Simulation summary

MACE-MPA-0 (machine-learned potential) predicts that tetragonal LaYGa2O6 in P4/mmm has a min. optical phonon freq. at Γ (imag. as negative) of -135.2 1/cm.